Compound	Space group	Method	Result	experiment
Ca2CoFeO6	P-1	r²SCAN+U	magnetic moment at the Co site 2.68 Bohr magnetons; magnetic moment at the Fe site 3.13 Bohr magnetons	-
CsPbPuCl6	P1	hybrid DFT (HSE06)	calculated energy band gap 3.6 eV	-
CaCl2·6H2O	P321	DFT (r2SCAN)	r2SCAN Eg w/o SOC 5.56 eV	-
Rb4MoF10	Cm	DFT (r2SCAN)	energy separation between the two highest valence bands 0.10 eV	-
Ru3Cr	Imm2	DFT (r2SCAN)	maximum sphere-projected spin moment 2.42 Bohr magnetons	-
Pt3BaP2	C2/m	DFT (r2SCAN)	⟨V_Bader⟩(Ba) 24.5 Å3; ⟨V_Bader⟩(Pt) 22.7 Å3; ⟨V_Bader⟩(P) 14.5 Å3	-
rock-salt strontium polonide	-	hybrid DFT (HSE06)	calculated energy band gap 2.2 eV	-
BiAuCa2	P4/mmm	r²SCAN+rVV10	Ca-3d N(EF) per eV per Ca atom 0.18; Au-5d N(EF) per eV per Au atom 0.017; Bi-6s N(EF) per eV per Bi atom 0.014; Bi-6p N(EF) per eV per Bi atom 0.32	-
ordered CaAg2In0.5Ga1.5	P-4m2	DFT (r2SCAN)	product of resistivity and electron mean free path along the least favourable axis 14.1 ×10⁻¹⁶ Ω m²	-
InLaBa	P4/nmm	DFT (r2SCAN)	ΔEf -0.5 eV per atom	-
CoBa2F6	P-1	hybrid DFT (HSE06)	calculated direct band gap 5.06 eV	-
Al4Ga3ZnLa2	P-4m2	DFT (r2SCAN)	plasma frequency ωp 4.16 eV; √⟨v_F²⟩ 6.20 ×10⁵ m/s; resistivity–mean free path product (ρλ) 19.1 ×10⁻¹⁶ Ω m²; minimum plasma frequency 3.55 eV; largest principal value of ωp 4.43 eV; resistivity scaling figure of merit ρλ for the best axis 17.7 ×10⁻¹⁶ Ω m²	-
TlH5P2O8	C2/c	r²SCAN shifted to the HSE06 gap	refractive index n at 40° from [100] (λ = 589 nm) 1.60; nb(589 nm) 1.64; RI at 589 nm (28° from the c axis) 1.65	-
Co3NiCa4Si8O24	P1	r²SCAN+U	nearest-neighbour Si–O distance 1.59 angstrom; nearest-neighbour Ni–O distance 2.06 angstrom; nearest-neighbour Co–O distance 2.07 angstrom; nearest-neighbour Ca–O distance 2.33 angstrom	-
GaCo5Mn4	P4/mmm	DFT (r2SCAN)	Mn-3d N(EF) per eV per Mn atom 0.60; Co-3d N(EF) per eV per Co atom 0.64; Ga-4s N(EF) per eV per Ga atom 0.013; Ga-4p N(EF) per eV per Ga atom 0.16	-
Mg3Rh2In	Cmmm	DFT (r2SCAN)	Rh-4d N(EF) per eV per Rh atom 0.63; In-5s N(EF) per eV per In atom 0.037; In-5p N(EF) per eV per In atom 0.48	-
GeNb3S6	P6_3/mcm	DFT (r2SCAN)	unscreened free-carrier plasma energy ħω_p 2.33 eV; minimum Drude plasma frequency over polarization directions 0.75 eV; lowest plasmon energy 0.83 eV; transparency bandwidth above the plasmon resonance 0.00 eV; αs (opaque sample) 65 %; visible transmittance T_vis at a film thickness of 10 nm 35 %	-
Pd3IrMg4	P4/mmm	DFT (r2SCAN)	product of resistivity and electron mean free path along the least favourable axis 18.0 ×10⁻¹⁶ Ω m²	-
NpTl3Rb2S6	C2/m	r²SCAN+rVV10	ΔEf -0.9 eV per atom	-
Ti2PdS4	Fd-3m	DFT (r2SCAN)	localized surface plasmon resonance quality factor −ε1/ε2 at 633 nm 0.13; αs (opaque sample) 53 %; visible transmittance T_vis at a film thickness of 10 nm 38 %; average imaginary part of the interband relative permittivity (800–2500 nm) 22	-
PdZnAl	I4mm	DFT (r2SCAN)	width of the hyperbolic region 0.00 eV; average imaginary part of the interband relative permittivity (800–2500 nm) 16	-
TiZr6Sb2	P-62m	DFT (r2SCAN)	product of resistivity and electron mean free path along the least favourable axis 69.4 ×10⁻¹⁶ Ω m²	-
GaSb	P42/mnm	r²SCAN+rVV10	crystallographic density Dx 5.29 g/cc	GaSb (sphalerite, F-43m): density 5.619 g/cm³
Sn2SrGe2	P-3m1	DFT (r2SCAN)	⟨q_Bader⟩(Sr) 1.41 e; ⟨q_Bader⟩(Sn) 0.10 e; ⟨q_Bader⟩(Ge) -0.81 e	-
Fe5Cr	C2/m	DFT (r2SCAN)	magnetic moment at the Cr site -2.38 Bohr magnetons	-
Ga5P3Se2S	Pmm2	DFT (r2SCAN)	bulk elastic modulus 61 GPa	-
C12H12CdI2N2	C2/c	r²SCAN+rVV10	me* along [101] 0.63 m₀; effective electron mass in the b direction 0.88 m₀; effective mass of electrons at an angle of 8° to [10−1] 12 m₀	-
Li7P3S11	P-1	DFT (r2SCAN)	elastic stiffness C44 13.7 GPa; elastic stiffness C55 14.8 GPa; elastic stiffness C66 10.5 GPa; elastic stiffness C14 1.2 GPa; elastic stiffness C15 -2.5 GPa; elastic stiffness C16 -0.6 GPa	-
Zn8NbHf3	P3m1	DFT (r2SCAN)	DOS(EF) (with SOC) 0.47 per eV per atom; cohesive energy with SOC 3.28 eV per atom	-
Rb3Th2NpN6	C2/m	r²SCAN shifted to the HSE06 gap	refractive index along c* at a wavelength of 589 nm 2.28; refractive index na at 589 nm 2.76; nb(589 nm) 2.76	-
Co2ZnBaF8	P-1	hybrid DFT (HSE06)	calculated energy band gap 4.7 eV	-
Au3Mg4Ge	P4/mmm	DFT (r2SCAN)	Au-5d N(EF) per eV per Au atom 0.043; Ge-4s N(EF) per eV per Ge atom 0.061; Ge-4p N(EF) per eV per Ge atom 0.49	-